Simulation summary

Compound, Theory, Remark, Largest spin moment on one atom [μB]
rutile-type chromium dioxide, DFT-HSE06, not the ground state, 1.872